DFT results

Formula & Symmetry & System & Theory & Remark & Result \\
\hline
neptunium nickel silicide NpNi$_2$Si$_2$ & #139 & Pb substitutional on Si (Pb$_\text{Si}$), 1/16 substitution & PBEsol & doubtful & density of states within about 0.4 eV of the Fermi energy 1.692 states/eV per atom; spin polarization near the Fermi level -0.44 %; net spin magnetisation per cell 0.511 μB \\
chalcopyrite-type zinc tin phosphide & - & Hf substitutional on Zn (Hf$_\text{Zn}$), 1/8 substitution & HSE06 & doubtful & net spin magnetisation per cell 0.000 μB \\
intermetallic BaPt$_3$ & #12 & - & BEEF-vdW & - & density of states within about 0.4 eV of the Fermi energy 0.577 states/eV per atom \\
Ca6ZnAl & I4/mmm & (100) surface, 13.2 Å film & HSE06 & - & calculated band gap 0.00 eV \\
copper metasilicate & #51 & Ti substitutional on Si (Ti$_\text{Si}$), with 25% titanium & r²SCAN+rVV10 & not the ground state & net spin magnetisation per cell 4 μB; maximum local spin moment 0.687 μB \\
BaPdGeSi₂ & #107 & neutral antisite Pd on the Si sublattice, 45-atom supercell & HSE06 & - & density of states within about 0.4 eV of the Fermi energy 0.298 states/eV per atom \\
gadolinium ditelluride & #129 & (100) face, 8.8 Å thick film & PBEsol+SOC & - & net magnetic moment μ 2.32 μ_B/atom \\
intermetallic TiTaMo$_4$ & #65 & (010) face, 14.3 Å thick film & PBEsol & - & surface energy γ 4.12 J/m^2 \\
intermetallic TaNb$_2$W$_8$ & #12 & (100) face, 7.8 Å thick film & HSEsol & doubtful: it includes the strain energy of another functional's geometry & surface energy γ 3.89 J/m^2 \\
L12 Cu$_3$Al & - & - & AM05 & - & density of states within about 0.4 eV of the Fermi energy 0.295 states/eV per atom \\
titanium molybdenum nitride Ti$_4$MoN$_4$ & #87 & - & PET-MAD-S 1.6 (machine-learned potential) & - & wavenumber of the lowest-lying optical phonon at the Brillouin zone centre (negative if imaginary) 150.7 1/cm \\
tantalum tungsten boride TaW$_2$B$_4$ & #71 & - & r2SCAN & - & lattice parameter a 3.090 angstrom; unit-cell edge length b 3.202 angstrom; unit-cell edge length c 13.87 angstrom \\
ordered HfS$_{0.8}$Se$_{0.8}$Te$_{0.4}$ & #8 & Sb substitutional on Se (Sb$_\text{Se}$) (site 3 of 4), 1/8 substitution & HSE06+D3(BJ) & doubtful: it includes the strain energy of another functional's geometry & energy of substitution 2.70 eV \\
intermetallic Ti$_8$CoNi$_3$ & #12 & - & EAM (force field) & - & aggregate shear-wave velocity V$_S$ 2.539 km s⁻¹; Debye temperature from elastic constants 342.4 K \\
VAgAl2 & P4/mmm & (110) surface, 9.7 Å film & PBEsol & - & WF 4.42 eV \\
zirconium nitride Zr$_4$N & #221 & O substitutional on N (O$_\text{N}$), 1/8 substitution & LDA & doubtful: it includes the strain energy of another functional's geometry & energy of substitution -2.29 eV \\
intermetallic Mn$_{27}$Co$_2$ & #8 & distant dopant pair & PET-OMat-S (machine-learned potential) & - & energy change ΔE on forming the pair from isolated defects -0.266 eV \\
nickel carbide & #182 & - & HSE06 & - & calculated band gap 0.00 eV \\
cubic perovskite EuCsF$_3$ & - & - & PBEsol & - & density of states within about 0.4 eV of the Fermi energy 1.583 states/eV per atom; spin polarization near the Fermi level 97.86 %; maximum local spin moment 6.721 μB \\
ordered Li$_3$AcAs$_{0.5}$P$_{1.5}$ & #8 & - & HSE06 & - & calculated band gap 1.20 eV \\
RbKZnGe & Amm2 & - & r2SCAN & - & direction-averaged hole mass m$_h$ (harmonic mean) 1.142 m_0; Hill-averaged shear modulus G$_H$ 8.08 GPa; E$_{VRH}$ 20.99 GPa; Poisson's ratio ν$_H$ in the Hill approximation 0.299; longitudinal wave velocity of the polycrystalline aggregate 2.908 km s⁻¹; aggregate shear-wave velocity V$_S$ 1.556 km s⁻¹ \\
lithium manganese antimonide LiMnSb & #129 & - & optB88-vdW & - & maximum local spin moment 3.829 μB \\
SrGa2Al6 & P4/mmm & neutral Ga vacancy, 36-atom cell, from the pure elements & LDA & doubtful: it includes the strain energy of another functional's geometry & defect formation energy 0.88 eV \\
Cd$_3$Mg$_3$STe$_5$ & #156 & Hg substitutional on Cd (Hg$_\text{Cd}$) (next to 3 S and 1 Te), 1/12 substitution & DD-r²SCANH & - & calculated max. energy gap near E$_F$ 1.625 eV; calculated energy of the lowest unoccupied state relative to the highest occupied state 1.625 eV \\